Computed values

[r2SCAN] AcIr2Zn4 (P42/mnm, no. 136), (110) face (remark: on (110), next to Ir): dissociative chemisorption energy of H2 with fragments on neighbouring sites at the r²SCAN level = -1.00 eV
[r2SCAN] cubic antiperovskite Mn3InN, (100) face (remark: on the Mn2N side of (100), nearest to Mn): dissociative chemisorption energy of H2 with fragments on neighbouring sites at the r²SCAN level = -0.29 eV